HSE06-D3(BJ)//r²SCAN+rVV10 with a CCSD(T) cluster correction predicts that the etch step (*O)2SiCl2 + HF(g) → (*O)SiCl2F + *OH (HF breaking the Si-O back bond; once the site has reacted with 1 HCl) on α-cristobalite SiO2(101) with 4.9 Cl per nm² (1.63 nm² cell) (remark: r2SCAN+rVV10 missed its lab check on barriers) has an activation barrier (from the adsorbed state) of 1.51 eV, a transition-state energy (relative to the separated reactants) of 1.35 eV, a reverse barrier of 1.02 eV and an overall barrier (largest rise from any state to a later one) of 1.51 eV.